Calculated properties

Calculations on cubic AgPtRuTi (space group F-43m, #216) with PET-OMAD-S (machine-learned potential) yield a lowest zone-centre optic mode frequency (negative when imaginary) of 135.9 1/cm.